Simulation summary

We ran PBEsol on NbCuNa2O4 (P-6m2) and found that its V/N is 13.2 Å^3/atom.